Simulation summary

Calculations on BiPO4 (P2_1/m) with r2SCAN, of the electrons alone, at long wavelengths yield an index of refraction of 1.948 and a n_max − n_min of 0.118.
With r2SCAN, of the electrons alone, at long wavelengths, we obtain for KTaW2O9 (P3m1) an index of refraction of 2.265 and a n_max − n_min of 0.105.
With r2SCAN, of the electrons alone, at long wavelengths, we obtain for Ca(SCN)2 (C2/m) an index of refraction of 1.846 and a n_max − n_min of 0.545.
With r2SCAN, of the electrons alone, at long wavelengths, we obtain for BaTi2SnO6 (R3m) an index of refraction of 2.459 and a n_max − n_min of 0.247.
Calculations on CaLu2O4 (Pnma) with r2SCAN, of the electrons alone, at long wavelengths yield an index of refraction of 2.001 and a n_max − n_min of 0.061.
Calculations on HfTi2S6 (C2/m) with r2SCAN, of the electrons alone, at long wavelengths yield an index of refraction of 3.342 and a n_max − n_min of 1.438.
Measurements on CsF (cubic, Fm-3m) find a refractive index of 1.472 (single crystal, at 1000 nm, 298 K). With r2SCAN, of the electrons alone, at long wavelengths, we obtain for CsCl-type CsF (Pm-3m) an index of refraction of 1.590 and a n_max − n_min of 0.000.
Calculations on KAuS (Pmma) with r2SCAN, of the electrons alone yield an index of refraction of 2.147.